Computed values

Formula; System; Method; Remark; Result
monoclinic ZrO2(-111), hydroxylated (4.5 bridging OH per nm²); "reaction [C5H13O2Si]* + HfCl4 → Cl* + [C5H13O2Si]HfCl3* at a full inhibitor layer of trimethoxy(propyl)silane (bound by Si(nPr)(OMe)3 + H* → SiC5H13O2* + CH4O; 2.3 per nm²), less one molecule per cell,, 1.33 nm² surface unit cell, gas-phase pressure of 10 Pa"; transition-state theory on ωB97M-V//r2SCAN+rVV10; "not checked against measurements; with estimated vibrations"; log10 of the first-order rate constant for reaction of the adsorbed species, in s⁻¹, at 250 °C -18.9
clean W(110); "reaction Hf(OtBu)4 → Hf(OtBu)3* + OtBu* (Hf(OtBu)4 = tetrakis(tert-butoxo)hafnium) at a full inhibitor layer of ethanol (bound by EtOH → C2H5O* + ½ H2; 6.7 per nm²), 1.48 nm² surface unit cell, gas-phase pressure of 10 Pa"; transition-state theory on rev-vdW-DF2//r2SCAN+rVV10; "not checked against measurements; from a constrained structure, not a true saddle; with estimated vibrations"; log10 of the first-order rate constant for reaction of the adsorbed species, in s⁻¹, at 250 °C -59.6
SiOCH model surface of methylated a-SiO2 (2.8 Si-CH3/nm², 1.4 OH/nm²); reaction O-H* + Ru(EtCp)(dmpd) → O-Ru(dmpd)* + EtCpH (Ru(EtCp)(dmpd) = (2,4-dimethylpentadienyl)(ethylcyclopentadienyl)ruthenium), 1.45 nm² surface unit cell, gas-phase pressure of 10 Pa; transition-state theory on rev-vdW-DF2//r2SCAN+rVV10; "this method missed its lab check on sticking probabilities; one patch of a glass that a learned potential made; the slab may have a lower form; with estimated vibrations"; log10 of the first-order rate constant for reaction of the adsorbed species, in s⁻¹, at 250 °C -2.5
Si0.5Ge0.5(100)-(2×1), with one H on each dimer atom; reaction Ge-H* + Ge2H6 → Ge-GeH3* + GeH4, 1.22 nm² cell, gas at 10 Pa; transition-state theory on ωB97M-V//r2SCAN+rVV10; "r2SCAN+rVV10 missed its lab check on sticking probabilities; one random arrangement of the alloy; with estimated vibrations"; log10 of the first-order rate constant for reaction of the adsorbed species, in s⁻¹, at 250 °C -13.4
clean TiN (100) facet; "reaction [C2H5O]* + Ru(dmbd)(CO)3 → [C2H5O]Ru(dmbd)(CO)2* + CO (Ru(dmbd)(CO)3 = tricarbonyl(2,3-dimethylbutadiene)ruthenium) at a full inhibitor layer of ethanol (bound by EtOH → C2H5O* + ½ H2; 6.7 per nm²), 1.78 nm² surface unit cell, gas-phase pressure of 10 Pa"; transition-state theory on rev-vdW-DF2//r2SCAN+rVV10; "not checked against measurements; from a constrained structure, not a true saddle; with estimated vibrations"; log10 of the first-order rate constant for reaction of the adsorbed species, in s⁻¹, at 250 °C -43.7
amorphous MoO3 with 4.1 OH/nm² (model of the native oxide on Mo); reaction HfCp2Me2 → Hf(C5H5)2Me* + Me* (HfCp2Me2 = bis(cyclopentadienyl)dimethylhafnium), 1.46 nm² surface unit cell, gas-phase pressure of 10 Pa; transition-state theory on HSE06-D3(BJ)//r2SCAN+rVV10; "r2SCAN+rVV10 missed its lab check on sticking probabilities; an upper limit; from a constrained structure, not a true saddle; one patch of a glass that a learned potential made; with estimated vibrations"; log10 of the first-order rate constant for reaction of the adsorbed species, in s⁻¹, at 250 °C 2.3
OH-terminated amorphous HfO2 (6.7 OH nm⁻²); "reaction O-H* + MoCl5 → O-MoCl4* + HCl at a full inhibitor layer of butanethiol (bound by BuSH + OH* → C4H9S* + H2O; 3.3 per nm²), 1.19 nm² surface unit cell, gas-phase pressure of 10 Pa"; transition-state theory on optB88-vdW//r2SCAN+rVV10; "not checked against measurements; from a constrained structure, not a true saddle; one patch of a glass that a learned potential made; the products lie above the transition state; with estimated vibrations"; log10 of the first-order rate constant for reaction of the adsorbed species, in s⁻¹, at 400 °C 1.1
amorphous Si3N4, surface groups: 4.3 NH2/nm² + 4.3 NH/nm²; "reaction [C2F3O2]* + MoO2Cl2 → Cl* + [C2F3O2]MoO2Cl at a full inhibitor layer of CF3COOH (bound by CF3COOH + NH2* → C2O2F3* + NH3; 3.4 per nm²), 1.16 nm² surface unit cell, gas-phase pressure of 10 Pa"; transition-state theory on optB88-vdW//r2SCAN+rVV10; "not checked against measurements; its edge-sharing tetrahedra may be unusually reactive; one patch of a glass that a learned potential made; the slab has a lower form; with estimated vibrations"; log10 of the first-order rate constant for reaction of the adsorbed species, in s⁻¹, at 400 °C -2.7
wz-CoO(0001) with 5.7 bridging OH nm⁻², as a model of the native oxide on cobalt; reaction RuCp2 → Ru(C5H5)* + C5H5* (RuCp2 = bis(cyclopentadienyl)ruthenium), 1.40 nm² surface unit cell, gas-phase pressure of 10 Pa; transition-state theory on optB88-vdW//r2SCAN+rVV10; "r2SCAN+rVV10 missed its lab check on sticking probabilities; a lower path may exist; the saddle covers only part of the step; this method nearly closes the oxide's gap; with estimated vibrations"; log10 of the first-order rate constant for reaction of the adsorbed species, in s⁻¹, at 250 °C -7.3
amorphous Al2O3 with 7.2 OH per nm²; reaction O-H* + AlMe2(OiPr) → O-AlMe(OiPr)* + CH4 (AlMe2(OiPr) = isopropoxodimethylaluminium), 1.11 nm² cell, gas at 10 Pa; transition-state theory on optB88-vdW//r2SCAN+rVV10; "r2SCAN+rVV10 missed its lab check on sticking probabilities; includes a surface proton's move; one patch of a glass that a learned potential made; the slab has a lower form; with estimated vibrations"; log10 of the first-order rate constant for reaction of the adsorbed species, in s⁻¹, at 250 °C 6.3
clean Pt(111); "reaction Hf(NMe2)4 → Hf(NMe2)3* + NMe2* (Hf(NMe2)4 = tetrakis(dimethylamido)hafnium) at a full inhibitor layer of 3-hexyne (bound by hexyne → C6H9* + ½ H2; 3.0 per nm²), 1.67 nm² surface unit cell, gas-phase pressure of 10 Pa"; transition-state theory on rev-vdW-DF2//r2SCAN+rVV10; "not checked against measurements; from a constrained structure, not a true saddle; with estimated vibrations"; log10 of the first-order rate constant for reaction of the adsorbed species, in s⁻¹, at 250 °C -36.5
bare Cu(111); "reaction [C5H9O2]* + Hf(NMe2)4 → NMe2* + [C5H9O2]Hf(NMe2)3* (Hf(NMe2)4 = tetrakis(dimethylamido)hafnium) at a full inhibitor layer of pivalic acid (bound by tBuCOOH → C5H9O2* + ½ H2; 3.4 per nm²), less one molecule per cell,, 1.48 nm² cell, gas at 10 Pa"; transition-state theory on rev-vdW-DF2//r2SCAN+rVV10; "not checked against measurements; an unconfirmed saddle; with estimated vibrations"; log10 of the first-order rate constant for reaction of the adsorbed species, in s⁻¹, at 250 °C -0.2